First-principles data

Crystal & Symmetry & Case & Functional & Remark & Result \\
\hline
B19 TiAu & Pmma & -3% biaxial strain in the (100) plane, other dimensions held & PBEsol+DMFT & - & maximum dynamically screened moment of a d shell in the paramagnetic state 0.489 μ_B; highest instantaneous on-site magnetic moment of the d electrons 1.720 μ_B; mass enhancement factor 1.521 \\
Sr2ZnPbTe4 & P2/m & - & evGW@r2SCAN & - & theoretical E_g (direct) 1.683 eV \\
Hg₃In₃As₂PSe₃ & Cm, #8 & - & HSEsol & - & V/N 27.4 Å³ per atom \\
Rb2LaScS4 & P-3m1 & - & DFT-PBEsol & - & electron effective mass 0.73 mₑ \\
Si4GeSn3 & Pmm2 & at 1 GPa & DFT-PBEsol & - & electronic density of states near the Fermi level (within about 0.2 eV) 0.052 states/eV per atom \\
Cu3Au-type AuAg₃ & - & - & rev-vdW-DF2 & - & formation energy -0.05 eV per atom \\
Ge₃S₅Te & P31m, #157 & - & rSCAN & - & direction-averaged hole mass m_h (harmonic mean) 0.557 mₑ \\
Sr₄PtAu & P4/mmm, #123 & - & PET-OMat-S (machine-learned potential) & - & shear modulus (VRH average) 12.25 GPa; isotropic Young's modulus in the Voigt–Reuss–Hill (VRH) scheme 32.44 GPa; c11 46.08 GPa; c12 33.35 GPa; c13 13.02 GPa; c33 65.78 GPa \\
BaCuO₄ & P-1, #2 & - & DFT-PBEsol & without LO-TO splitting & top zone-centre optical mode 1191 1/cm \\
WRuIr₂ & P4/mmm, #123 & fixed WRuNi₂ cell & vdW-DF-cx & - & theoretical bandgap 0.00 eV \\
CoBiS & Pmn2₁, #31 & - & DFT-HSE06 & - & V/N 18.1 Å³ per atom \\
CuAl & Cmme, #67 & - & DFT-r2SCAN & - & electron-phonon coupling constant λ 0.253; electron mean free path at 300 K 16.91 nm \\